Calculated properties

With r²SCAN, we obtain for YAl6BN8 in P3m1 a theoretical bandgap energy of 3.04 eV.
Calculations on C14H14B2N2O12Pt in P-1, #2 (pressurized to 1.5 GPa) with DSH yield a theoretical bandgap energy of 5.01 eV.
Calculations on Cs2IrF6 in P-3m1 with BLYP yield a theoretical bandgap energy of 0.00 eV.
With PBEsol, we obtain for Ba2CdUO6 in Fm-3m a theoretical bandgap energy of 1.81 eV.
With HSE06+D3(BJ), we obtain for C12H18As2O5 in P1, #1 (pressurized to 1.5 GPa) a theoretical bandgap energy of 1.45 eV.
Calculations on BaTa4C6 in P4/mmm (+2% uniaxial strain along [110], other dimensions held) with r²SCAN yield a theoretical bandgap energy of 0.00 eV.
Calculations on tungstia in P6_322, #182 (using the TeO3 cell parameters) with HSE06 yield a theoretical bandgap energy of 2.91 eV. Experiment gives unstrained WO3 (phase not stated) a band gap of 2.7 eV (indirect, approximate).
With PBEsol, we obtain for Pb2SnHgTe4 (lead tin mercury telluride) in Cmmm, #65 a theoretical bandgap energy of 0.00 eV.
Calculations on iron monoxide in P6_3/mmc, #194 (moments aligned ↑↑↓) with PBEsol+SOC yield a theoretical bandgap energy of 0.00 eV.
Calculations on BeCu2PbSe4 (beryllium copper lead selenide) in Ama2, #40 with r²SCAN yield a theoretical bandgap energy of 0.00 eV.
Calculations on iron diboride in Pmmn, #59 with optPBE-vdW yield a theoretical bandgap energy of 0.00 eV.
Calculations on SbNO2H6 in Cmmm, #65 with LDA yield a theoretical bandgap energy of 0.00 eV.
With HSE06+D3(BJ), we obtain for Hf2PtS2Se4 in Cm, #8 (-1% strain applied along the [001] axis) a theoretical bandgap energy of 1.46 eV.
With LDA, we obtain for MgZn2F6 (magnesium zinc fluoride) in P-31m, #162 a theoretical bandgap energy of 4.72 eV.
With r²SCAN, we obtain for ordered Cs2HgAs0.5Sb0.5 in Amm2, #38 a theoretical bandgap energy of 0.00 eV.
Calculations on magnesium titanium trioxide in P4mm, #99 with r²SCAN yield a theoretical bandgap energy of 3.43 eV. In experiments on MgTiO3 (R-3), the band gap is 3.7 eV (298 K).